Computed values

decomposition of surface-bound Al(CH₃)F₂ to surface-bound AlF₂ and CH₃ on aluminum-terminated Al₃Ta(110); optB88-vdW//rev-vdW-DF2 (remark: this method puts whole depositions too far uphill); reaction energy for separately adsorbed reactants and products 0.87 eV